Simulation summary

[TASK] interstitial H near the interface of Si3N4 on the polar faces of GaN, 2.7 Å into the amorphous Si3N4 from interface 1, the Ga face, (0001), of GaN against Si3N4, bonded to 1 N at charge +2, bonded to 1 Si at charge -1 (remark: one site in one model; the defect moves or rebonds away from this site; the H stays a proton, with its electrons on the stack's own atoms; the same calculation in HSE06 missed its lab check): effective correlation energy U for defect charge q = +1 = 3.65 eV
[DFT-HSE06] a-InGaZnO (In:Ga:Zn = 3:1:1) with one O atom replaced by Cl, at an O site originally bonded to In at 2.06 Å, In at 2.06 Å, In at 2.17 Å (remark: a learned potential made the glass; not checked against measurements; one site in one model; one of its charges may have a lower form; includes a lasting rearrangement of the glass): (+/−) level's depth below the conduction band minimum = -0.69 eV
[DFT-PBEsol] H-terminated Si(110) (apart from the reaction site), band of the Si-H stretch of SiH bonded to three Si (2 modes per cell) at the reacting site after the step SiHCl3(g) → SiHCl2* + Cl* (at two bonded surface atoms (bare Ge and bare Ge)), 1.3 nm² cell (remark: not checked against measurements; the product may have lower forms; rough, from few k-points): integrated IR absorption intensity per cell, summed over both in-plane polarisations = 53 km/mol
[PBEsol on r²SCAN geometries] Mg substituting for Pd in amorphous Pd80Si20, mean over sites (remark: not checked against measurements; a learned potential made the glass; some hops differ from the host atom's; only 2 sites gave a value; sites were chosen for an easy hop of the host's atom): impurity–vacancy binding energy with a neighboring V_Pd (positive values mean attraction) = 0.13 eV
[PBEsol on r²SCAN geometries] 9.7 nm⁻² geminal-silanol α-quartz SiO2(0001) modified by Cl replacement of OH at 9.7 nm⁻², recoil ejection of OSiCl3 from the surface, kick along the outward normal to the group OSiCl3 as a whole, which has 1 O-Si bond to the surface and whose O lies 2.95 Å below the highest atom, 1.44 nm² cell at 0 K (remark: not checked against measurements): energy to remove a neutral OSiCl3 fragment to infinity without any relaxation = 5.64 eV
[optB88-vdW//rev-vdW-DF2] CH2 adsorbed on Mo(110) precovered with 1.8 CH2CHCHCH2 per nm², 1.12 nm² cell (remark: the same calculation in rev-vdW-DF2 missed its lab check on clean surfaces; the layer has a lower arrangement that the search missed): ΔE_form (ref. CH4(g) and H2(g)) = 0.30 eV, E_ads − E_ads(clean surface), positive if weaker = 0.00 eV
[DFT-HSE06] aluminum nitride (AlN), Ge_Al-C_N, charge -1, spin 1/2, about Cs symmetry, nucleus: Al with 4 N at 1.87 to 1.91 Å, 2.95 Å from the atom with the most spin, mean of 2 alike (remark: this charge is never the stable one; the isotropic part lacks core polarization): isotropic ²⁷Al HFCC = -10.0 MHz, ²⁷Al anisotropic hyperfine constant b (A∥ = a + 2b) = 1.60 MHz
[PBEsol on r²SCAN geometries] titanium disilicide (TiSi2) (Fddd, No. 70), Ir_Ti (remark: not checked against measurements): defect formation energy of dissolved Ir, chemical potentials fixed by bulk Ir and bulk Ti = 0.70 eV
[r²SCAN+rVV10//rev-vdW-DF2] loss of one O atom from adsorbed N2O to the Ru(0001) surface, leaving N2* and O*, at a chlorine precoverage of 5.9 atoms per nm², 1.02 nm² cell (remark: not checked against measurements): reaction energy relative to isolated adsorbed species, without coadsorbate interactions = -3.11 eV
[PBEsol ΔSCF on r²SCAN geometries] zinc-blende Si0.5Ge0.5, Au_Si, an ordered alloy, charge -1, atom: Si with 4 Ge at 2.35 to 2.40 Å, 4.0 Å from the defect (remark: such values missed their lab check; the ground state's spin is unsure; one k-point can split like atoms by about 0.3 eV; the frozen core may make Si's shifts 10 to 20% too large): Si 2p binding energy shift with respect to the pristine bulk = -0.40 eV
[r²SCAN ΔSCF] amorphous oxide of In and Ga in the atomic ratio 1:1, O atom (neighbours Ga at 1.90 Å (which has 3 O), In at 2.10 Å (6 O), In at 2.17 Å (6 O); 2.13 Å from the defect) at an O vacancy (charge 0; the missing O was bonded to 1 In and 2 Ga; nearest metals Ga at 1.5 Å, Ga at 1.7 Å, In at 2.3 Å, In at 3.5 Å and In at 3.6 Å) (remark: not checked against measurements; a learned potential made the glass): XPS chemical shift ΔE_b of the O 1s level relative to its mean in the defect-free film = -0.75 eV
[harmonic transition-state theory on optB88-vdW//rev-vdW-DF2] AlH(CH3)* → Al(CH3)* + H* on the Al-terminated Ni2Al3(10-11) surface (remark: the same calculation in rev-vdW-DF2 missed its lab check on barriers): log₁₀ of the forward rate constant k_f (s⁻¹) at 200 °C = 10.8, log₁₀ of the forward rate constant k_f (s⁻¹) at 300 °C = 11.2, log₁₀ of the forward rate constant k_f (s⁻¹) at 400 °C = 11.5, log10 k_b (s⁻¹ per site, unit coverages) at 300 °C = 9.7
[r²SCAN on HSE06 geometries] monoclinic HfO2 (P21/c), Ca on Hf's site next to S on O's site, charge -1, spin 1/2, on the O site with 3 Hf at a mean 2.08 Å, about C1 symmetry (remark: this charge is never the stable one): total net spin on calcium atoms = 0.02 electrons, total net spin on hafnium atoms = 0.00 electrons, total net spin on oxygen atoms = 0.42 electrons, total net spin on sulfur atoms = 0.56 electrons
[DFT-HSE06] O vacancy with added H near the interface of SiO2 on the polar faces of 4H-SiC (model 3), 0.8 Å into the amorphous SiO2 from interface 1, the Si face, (0001), of 4H-SiC against SiO2 (remark: one site in one model; the passivant doesn't stay bonded at the defect): spin-only total magnetic moment of the supercell, charge state +3 = 0.00 μ_B, shortest bond length of the H atom, to O, charge state +3 = 0.969 Å, q_IAO(H), charge state +3 = 0.45 e
[rev-vdW-DF2] CH3NC(CH3)N* → CH3NC(CH2)N* + H* on the Al-terminated NiAl(100) surface: TS C···H distance (bond cleavage) = 1.76 Å, imaginary frequency of the transition state (magnitude, rigid slab) = 688 cm⁻¹, Bader charge on the adsorbate in the transition state (net) = -2.43 e, zero-point energy contribution to the forward activation barrier = -0.18 eV
[rev-vdW-DF2] Mo2 cluster adsorbed on the clean (001) surface of monoclinic WO3, lowest form found, unreacted with the surface (remark: the same calculation in r2SCAN+rVV10 missed its lab check; may include a change of the surface itself): formation energy per metal atom (reference: bulk metal) = 1.78 eV, E_bind per atom, free-atom reference (positive = stable) = 4.98 eV
[DFT-HSE06] gallium nitride (GaN), Fe_Ga-B_Ga, charge +1, spin 3, about C1 symmetry, nucleus: N with 3 Ga at 1.93 Å, 3.83 Å from the atom with the most spin (remark: a state with opposed spins is lower; not HSE06's ground state): isotropic hyperfine parameter A_iso of ¹⁴N = 5.26 MHz, ¹⁴N dipolar HFCC A_dip (A∥ = A_iso + 2A_dip) = 6.28 MHz, C_Q(¹⁴N) = 4.55 MHz, asymmetry parameter η = 0.01, site spin magnetisation (Voronoi-cell integration) = 0.822 electrons, s-orbital spin population in the atom's PAW sphere = 0.022 electrons
[DFT-r2SCAN] BN (F-43m), Si on B's site at the perfect screw dislocation, Burgers vector 1/2⟨110⟩, line along ⟨110⟩, lowest core structure found, one defect per 10.2 Å of line (remark: not checked against measurements): (+1/0) transition level above the bulk valence band maximum for the defect at the dislocation core = 2.97 eV, (0/-1) transition level above the bulk valence band maximum for the defect at the dislocation core = 3.08 eV
[DFT-r2SCAN] S substituting on the Cu site at the (211) twin interface in the θ phase CuAl2, substituting on the most compressed Cu site, one solute atom per 0.74 nm² (remark: not checked against measurements): segregation energy from its most stable form, off the lattice sites beside an empty Cu site, in bulk CuAl2 (negative if bound) = 0.12 eV
[r²SCAN+rVV10] stibnite (antimony trisulfide), Ar_i: QTAIM charge of the Ar atom with the defect in the 0 charge state = -0.07 e, QTAIM charge of the Ar atom with the defect in the -2 charge state = -0.07 e
[RPBE] purple plague (AuAl2) (Fm-3m, No. 225), fluorite-type structure, in shear on (001) along [110], other stresses relaxed (remark: past the first instability in r2SCAN): shear force per unit deformed area at 14% shear strain = 6.53 GPa, shear force per unit deformed area at 17.5% shear strain = 7.98 GPa, shear force per unit deformed area at 21% shear strain = 8.88 GPa, shear force per unit deformed area at 24.5% shear strain = 8.54 GPa
[PBEsol ΔSCF on HSE06 geometries] pseudomorphic Al0.25Ga0.75As on GaAs(001), Ga atom (bonded to 1 Ga at 2.37 Å and 3 As at 2.48 to 2.50 Å; bonded to the added Ga; 6.3 Å into the Al0.25Ga0.75As from the interface) at Ga on As's site (charge -2; 5.0 Å into the Al0.25Ga0.75As from the interface) in a stack (remark: atoms' shifts narrowly missed their lab check; one small model of the interface; the alloy is an ordered stand-in; includes this model's interface dipole): Ga 2p CLS vs. the mean BE in the defect-free GaAs interior = -1.02 eV, Ga 2p core-level shift in the initial-state approximation, relative to the average for atoms inside the GaAs in the absence of the defect = -0.98 eV, core-hole screening term in the gallium 2p photoemission shift from the mean line inside the GaAs before the defect is introduced = -0.04 eV
[DFT-r2SCAN] rhodium silicide (RhSi) (Pnma, No. 62), vacancy-mediated Os diffusion, on Rh's site, paired with a vacancy of Rh, axes b < a < c: Q_Bader(Os), lowest-energy state = -1.26 e, magnetic moment of Os in the lowest-energy state = 0 μ_B, ground-state relaxation volume = -3.2 Å^3, closest Os-Si contact in the lowest-energy structure = 2.40 Å, closest Os-Rh contact in the lowest-energy structure = 2.93 Å
[r²SCAN+rVV10] α-AlF3(01-12) with a single AlF3 ad-unit, reaction Al* + 3 F* + Htfac(g) → AlF2(tfac)(g) + HF(g) (tfac = trifluoroacetylacetonate) at the added Al atom (originally bonded to 5 F), 1.92 nm² cell (remark: this method missed its lab check on which materials etch): overall reaction energy, normalised to the number of atoms removed = 2.47 eV